## α-cristobalite SiO2(101) with 4.9 single silanols per nm², reaction O-InMe2* + H2Se → O-InMe(SeH)* + CH4 (co-reactant's ligand exchange; following O-H* + InMe3 → O-InMe2* + CH4; the grafted In is bonded to one O and one OH of the surface), 1.63 nm² cell
transition-state theory on HSE06-D3(BJ)//r2SCAN+rVV10 with a ωB97M-V cluster correction results
remark: r2SCAN+rVV10 missed its lab check on barriers
log10 of the first-order rate constant in s⁻¹ for barrier crossing from the adsorbed state at 300 °C: 4.0
log10 of the first-order rate constant in s⁻¹ for barrier crossing from the adsorbed state at 400 °C: 5.0

## Si(100)-(2×1), with one H on each dimer atom, reaction Si-H* + Al(NMe2)3 → Si-Al(NMe2)2* + HNMe2 (ligand exchange on a hydrogen-ended surface), 1.18 nm² cell
transition-state theory on HSE06-D3(BJ)//r2SCAN+rVV10 results
remark: not checked against measurements
log10 of the first-order rate constant in s⁻¹ for barrier crossing from the adsorbed state at 100 °C: 3.5
log10 of the first-order rate constant in s⁻¹ for barrier crossing from the adsorbed state at 200 °C: 5.5
log10 of the first-order rate constant in s⁻¹ for barrier crossing from the adsorbed state at 300 °C: 6.8
log10 of the first-order rate constant in s⁻¹ for barrier crossing from the adsorbed state at 400 °C: 7.7